LaHg2 (P6/mmm) by DFT-LDA => calculated band-gap energy 0.00 eV
B2AsSb (No. 115) by GW (G₀W₀@LDA) => calculated smallest direct gap 1.462 eV